DFT results

SrPdO₃ (C2/m), +2% biaxial strain in the (010) plane by DFT-HSE06 => calculated minimum direct band gap 3.328 eV
Na4BaSr3As4 (P-43m) by DFT-PBEsol => effective mass of electrons 0.18 mₑ
Sn₄PbTe₅ (I4) by DFT-PBEsol => second-order elastic constant C44 15.82 GPa, ν (Hill average) 0.238, vL (polycrystal) 3.502 km s⁻¹, polycrystalline shear wave velocity 2.052 km s⁻¹, Debye temperature from elastic constants 214.4 K
Ga₂S₃ (digallium trisulfide) (R3̄c) by DFT-r2SCAN => D_calc 4.304 g/cc, mean nearest-neighbor separation 2.390 Å, lattice constant a 6.147 Å, c lattice constant 16.67 Å, mean distance d_avg of the 6 nearest atoms from the Ga site 2.466 Å; vs measured: Ga2S3 (α, monoclinic, Cc): density 3.74 g/cm³
Zn₄SSe₂Te (I4̄2m), -2% uniaxial strain along [001] by Stillinger-Weber (force field) => strain energy Es 2.054 meV atom⁻¹, applied uniaxial stress (σ > 0 for tension) -1.380 GPa
RuRh2Al3 (P4/mmm) by WC => N(E) within ~0.2 eV of EF 0.269 states/eV per atom
CaZn3Te4 (Pm) by DFT-r2SCAN (remark: without LO-TO splitting) => highest-frequency Γ mode without LO–TO splitting 227 cm^-1
In2GaAl2P5 (R3m) by DFT-r2SCAN => effective mass of electrons 0.16 mₑ
InGa₅Sb₆ (R3), +2% biaxial strain in the (0001) plane by DFT-PBEsol => strain energy Es 8.018 meV atom⁻¹, average in-plane stress (tensile positive) 2.027 GPa
Sr2CaSbBrCl2 (P4/mmm) by DFT-PBEsol => ε∞ (isotropic average) 4.698, direction-averaged n(0) 2.168
Mo₂W₂Se₇S (Cm) by DFT (LDA) => average volume per atom 19 Å^3/atom
CdAu2F8 (C2/m), on the lattice of MgAu2F8 by rVV10 (remark: without LO-TO splitting) => highest-frequency Γ mode without LO–TO splitting 589 cm^-1